## amorphous oxide of In and Ga in the atomic ratio 2:1, O atom (bonded to 1 In and 2 Ga; 2.51 Å from the defect) at an O vacancy (charge +2; the missing O was bonded to 3 In and 1 Ga; nearest metals In at 2.3 Å, Ga at 2.4 Å, In at 2.5 Å, In at 3.2 Å and Ga at 3.5 Å)
r2SCAN meta-GGA results
remark: such values missed their lab check; a learned potential made the glass
quadrupole coupling C_Q of ¹⁷O: 5.15 MHz
field-gradient asymmetry η: 0.88

## amorphous In-Ga oxide (In:Ga = 1:2), O atom (bonded to 2 In and 2 Ga; 2.73 Å from the defect) at an O vacancy (charge +2; the missing O was bonded to 2 In and 1 Ga; nearest metals In at 2.2 Å, In at 2.3 Å, Ga at 2.8 Å, Ga at 3.3 Å and Ga at 3.5 Å)
r2SCAN meta-GGA results
remark: such values missed their lab check; a learned potential made the glass; includes a lasting rearrangement of the glass; the sign means little, as η is near 1
quadrupole coupling C_Q of ¹⁷O: 3.96 MHz
field-gradient asymmetry η: 0.90

## amorphous oxide of In and Zn in the atomic ratio 5:1, O atom (bonded to 4 In; 2.64 Å from the defect) at interstitial H (charge -1; as H on metal; nearest metals In at 1.8 Å, In at 2.3 Å, In at 2.5 Å, In at 3.1 Å and In at 3.1 Å)
LAK on r2SCAN geometries results
remark: such values missed their lab check; a learned potential made the glass; usually not the lowest form at this charge; includes a lasting rearrangement of the glass; the sign means little, as η is near 1
quadrupole coupling C_Q of ¹⁷O: 1.15 MHz

## amorphous InGaZnO_x (In/Ga/Zn molar ratio 1/4/1), O atom (bonded to 1 In and 2 Ga; 3.74 Å from the defect) at an O vacancy (charge +2; the missing O was bonded to 3 Ga; nearest metals Ga at 2.4 Å, Ga at 2.7 Å, Ga at 2.9 Å, Ga at 3.3 Å and Ga at 3.5 Å)
LAK on r2SCAN geometries results
remark: such values missed their lab check; a learned potential made the glass
quadrupole coupling C_Q of ¹⁷O: 4.47 MHz

## amorphous oxide of Ga and Zn in the atomic ratio 1:5, O atom (bonded to 1 Ga and 3 Zn at 1.86 to 2.16 Å), pristine, quenched model 6
HSE06 on r2SCAN geometries results
remark: such values missed their lab check; a learned potential made the glass
quadrupole coupling C_Q of ¹⁷O: 2.74 MHz

## amorphous oxide of In and Ga in the atomic ratio 1:5, O atom (of a hydroxyl; neighbours Ga at 1.88 Å (which has 4 O), Ga at 1.89 Å (5 O); H at 1.043 Å; 1.04 Å from the defect) at interstitial H (charge +1; as a hydroxyl; nearest metals Ga at 2.3 Å, Ga at 2.6 Å, Ga at 2.8 Å, Ga at 2.8 Å and Ga at 2.8 Å)
r2SCAN meta-GGA results
remark: such values missed their lab check; a learned potential made the glass
quadrupole coupling C_Q of ¹⁷O: 4.86 MHz
field-gradient asymmetry η: 0.45

## amorphous InGaZnO_x (In/Ga/Zn molar ratio 2/1/1), O atom (bonded to 1 In, 1 Ga and 2 Zn; 2.95 Å from the defect) at an O vacancy with one H 3.1 Å away (charge -1; as H on metal; the missing O was bonded to 1 Ga and 2 Zn; the metals nearest to the vacant site are Zn at 1.6 Å, Ga at 1.6 Å, Zn at 2.2 Å, Zn at 2.6 Å and In at 3.3 Å)
HSE06 on r2SCAN geometries results
remark: such values missed their lab check; a learned potential made the glass; the structure isn't a minimum in HSE06; it may ionize in a larger cell; metals trap two of the electrons, and in HSE06 such forms are almost never as stable as charge +1
quadrupole coupling C_Q of ¹⁷O: 2.83 MHz

## Ga₂O₃ in the amorphous state, O atom (bonded to 3 Ga; 2.94 Å from the defect) at an O vacancy (charge 0; the missing O was bonded to 3 Ga; nearest metals Ga at 1.6 Å, Ga at 1.7 Å, Ga at 1.8 Å, Ga at 3.2 Å and Ga at 3.4 Å)
LAK on r2SCAN geometries results
remark: such values missed their lab check; a learned potential made the glass
quadrupole coupling C_Q of ¹⁷O: 4.77 MHz